Zn substituting for Au (next to 1 Au, 1 In and 6 Sn) in Au2InSn3 in P-6m2 (1 in 12) was studied in r2SCAN, where its density of states within about 0.4 eV of the Fermi level equals 0.415 states/eV per atom.

A neutral interstitial Cu atom in FrAgF$_{5}$ in No. 12 (28-atom cell) was studied in PBEsol, where its density of states within about 0.4 eV of the Fermi level equals 0.271 states/eV per atom.

TiAg$_{4}$(100) in No. 87 (16.1 Å film) was studied in r2SCAN+SOC, where its work function equals 4.34 eV.

Within LDA, ordered In$_{0.625}$Ga$_{0.375}$S in No. 8 (remark: doubtful: it includes the strain energy of another functional's geometry) is found to have an energy of mixing from GaS and InS in the P63/mmc structure of 17.42 meV/atom.

Neutral interstitial Cl in KNa$_{2}$SbCl$_{6}$ in No. 146 (30-atom cell, from the pure elements) was studied in PBEsol, where its defect formation energy equals 0.49 eV.

Fe$_{2}$ZrSi$_{2}$(100) in No. 139 (3.8 Å film) was studied in PBEsol, where its net moment equals 0.49 μB per atom.

Within vdW-DF2, Sb replacing Zn in Zn2KBO3Br2 in R32, No. 155 (substituted fraction x = 1/14) (remark: doubtful: it includes the strain energy of another functional's geometry) is found to have a substitution energy of 3.28 eV.

TiPdGe in No. 186 was studied in WC, where its density of states within about 0.2 eV of the Fermi level equals 0.388 states/eV per atom.

Within PBEsol, Ta$_{2}$Si(100) in No. 140 (9.2 Å film) is found to have a surface energy of 3.39 J/m².

Within r2SCAN, La$_{2}$InGe in No. 38 is found to have an energy of formation of -0.79 eV per atom.

A (100)-oriented slab of Pt$_{2}$ZnGa$_{2}$ (about 14 Å thick (on the ordered crystal's own axes)) was studied in HSE06, where its calculated band gap equals 0.00 eV.

Within PBEsol, Nb$_{3}$CrAl$_{2}$C$_{2}$(11$\bar{2}$0) in No. 156 (7.6 Å film) is found to have a net moment of 0.09 μB per atom.